Computed values

Calculations on Cs3RuF7 in P4/mbm with r2SCAN yield a computed band gap of 0.66 eV.